Within r2SCAN-L, Zr6Si2Al (P-62m, no. 189) (lattice parameters set to Zr6Ga2Al values) is found to have a theoretical E_gap of 0.00 eV.

YZnGa5 (P4/mmm, no. 123) was studied in HSE06, where its theoretical E_gap equals 0.00 eV.